Computed values

HF adsorbed on Ru(0001) precovered with 5.9 N per nm², 1.02 nm² cell by rev-vdW-DF2 -> d(F–H) in the adsorbate 0.96 Å